First-principles data

Task: estimate the DD-PBE0 on HSE06 geometries result for Tc_Ge in rutile germania (charge +1, spin 1, about C2h symmetry, nucleus: Ge with 6 O at 1.85 to 1.91 Å, 2.93 Å from the atom with the most spin, mean of 2 alike) (remark: the ground state is unsure).
Answer: ⁷³Ge quadrupolar coupling constant 15.6 MHz and spin-up minus spin-down electron count in the atom's Voronoi cell 0.013 electrons

Q: What does r²SCAN on HSE06 geometries give for Ge on Al's site next to Mg on Al's site in wurtzite AlN (P63mc) (charge -1, spin 1/2, about C1 symmetry, nucleus: Ge with 4 N at 1.90 to 2.00 Å, part of the defect and with the most spin) (remark: this charge is never the stable one)?
A: The ⁷³Ge quadrupolar coupling constant is 40.4 MHz and the spin-up minus spin-down electron count in the atom's Voronoi cell is 0.275 electrons.

Q: What does PBEsol on HSE06 geometries give for Ge on Y's site next to a vacancy of O in cubic Y2O3 (Ia-3) (charge -2, spin 1/2, on the Y site with 6 O at a mean 2.28 Å, about C1 symmetry, nucleus: Ge with 1 O at 1.93 Å and 1 Y at 2.94 Å, part of the defect and with the most spin)?
A: The ⁷³Ge quadrupolar coupling constant is 99.8 MHz and the spin-up minus spin-down electron count in the atom's Voronoi cell is 0.576 electrons.